Simulation summary

- isolated slab with 6 metal-atom layers built from bulk P42/nmc Hf0.5Zr0.5O2 in the (101) orientation, indexed on a 3.6 × 3.6 × 5.2 Å cell, Hf and Zr in alternate planes, bare, doped with 1 Ta for Hf and 1 N for O per 45 Å² cell, dopants in the outermost cation layer: r²SCAN on r²SCAN+rVV10 geometries (remark: not checked against measurements; the doped film is only metastable) Ta incorporation energy (source: monoclinic TaON, sink: monoclinic HfO2) 0.112 eV per Ta, doping-induced change in the vacuum level difference (dopant-side surface minus opposite surface) 0.26 eV
- a free-standing (110) film of 6 cation layers cut from rutile (P42/mnm) TiO2, 2×1 cell, bare, doped with 1 Ta for Ti and 1 N for O per 38 Å² cell, dopants in the middle layers: r²SCAN+rVV10 (remark: not checked against measurements) solution energy (taking up monoclinic TaON and giving off rutile TiO2) 0.656 eV per Ta, magnitude of the change in the vacuum-level step ΔE_vac due to doping 0.12 eV
- unsupported 6-cation-layer ZrO2 (-111) slab cleaved from the monoclinic P21/c phase, bare, 1 Ta_Zr + 1 N_O per 44 Å² cell, dopants in the second cation layer: PBEsol on r²SCAN+rVV10 geometries (remark: not checked against measurements) Ta incorporation energy (source: monoclinic TaON, sink: monoclinic ZrO2) 0.299 eV per Ta, doping-induced change in the vacuum level difference (dopant-side surface minus opposite surface) 0.11 eV